DFT results

[HSE06 ΔSCF on r²SCAN+rVV10 geometries] hydroxylated monoclinic HfO2(001), with 7.6 bridging OH per nm², N atom (in C7H11HfN; bonded to 2 C and Hf, and to Hf of the surface) of the adsorbed product of the step O-H* + O-Hf(C5H5)(NMe2)2* → (O)2Hf(C5H5)(NMe2)* + HNMe2 (earlier: HfCp(NMe2)3 binds at O-H and loses NMe2 as HNMe2), coverage 0.95 per nm² (remark: not checked against measurements; the product may have lower forms): core-level N 1s binding-energy shift (relative to N bonded to 2 C and Hf in gaseous HfCp(NMe2)3, a mean over 3 such atoms) = 0.22 eV
[r²SCAN ΔSCF on r²SCAN+rVV10 geometries] α-cristobalite SiO2 (101) with silanol number α_OH = 4.9 nm⁻² (single silanols), N atom (in a molecule with no bond to the surface; bonded to 2 C and Si; accepting an H bond from O; one of 2 alike) of intact adsorbed SiH2(NMe2)2, adsorbed at a surface density of 0.61 × 10¹⁴ per cm² (remark: not checked against measurements): core-level N 1s binding-energy shift (relative to N bonded to 2 C and Si in gaseous SiH2(NMe2)2) = 0.70 eV, initial-state part of the N 1s shift (relative to N bonded to 2 C and Si in gaseous SiH2(NMe2)2) = 1.47 eV, final-state (screening) part of the N 1s shift (relative to N bonded to 2 C and Si in gaseous SiH2(NMe2)2) = -0.77 eV
[PBEsol ΔSCF on r²SCAN geometries] GaN, Sc(Ga)–B(Ga) pair, charge 0, atom: N with 1 B at 1.61 Å, 2 Ga at 1.98 Å and 1 Sc at 2.10 Å, 1.6 Å from the defect (remark: such values missed their lab check): core-level N 1s binding-energy shift (relative to the perfect crystal) = -0.25 eV
[HSE06 ΔSCF on r²SCAN+rVV10 geometries] bare AlN(10-10), N atom (bonded to 2 C and Hf) of intact adsorbed Hf(NMe2)4, coverage 0.59 per nm² (remark: not checked against measurements; partly dissociated, with a bond stretched by over 18%): core-level N 1s binding-energy shift (relative to N bonded to 2 C and Hf in gaseous Hf(NMe2)4) = 0.08 eV
[PBEsol ΔSCF on r²SCAN+rVV10 geometries] β-Si3N4 (0001) facet functionalized with NH2 at 6.0/nm² and NH at 6.0/nm², N atom (in C4H13N2Si; bonded to 2 H and Si) of the adsorbed product of the step N-SiH2(NEt2)* + NH2 → N-SiH(NH2)(NEt2)* + H (earlier: SiH2(NEt2)2 binds at N-H and loses NEt2 as HNEt2), adsorbed at a surface density of 0.67 × 10¹⁴ per cm² (remark: not checked against measurements; the product may have lower forms): core-level N 1s binding-energy shift (relative to N bonded to 2 C and Si in gaseous SiH2(NEt2)2) = -1.02 eV